Crystal  System  Theory  Surface energy [J/m2]  observed
fcc silver(111) surface  7.0 Å slab  DFT (PBEsol)  0.99  Ag (Fm-3m): mean surface energy = 1.14 J/m² (crystal-vapour)
tetrataenite (FeNi)  (101) facet, 6.2 Å slab  MACE-MPA-0 (machine-learned potential)  2.13  -